RPBE//rev-vdW-DF2 predicts that HCOOH adsorbed on Ru(0001) already carrying 5.9 O adatoms per square nanometre (lateral cell area: 1.02 nm²) (remark: the same calculation in rev-vdW-DF2 missed its lab check on clean surfaces) has an adsorbate binding energy (negative = attractive) of -0.26 eV and a change in adsorbate binding energy from the clean surface (positive = weakened, negative = strengthened) of -0.07 eV.